{"formula": "Ag8PbCd3Zn12Ga8S32", "sg": "P1", "xc": "r2SCANh", "mean atomic volume [Å^3/atom]": 21.4}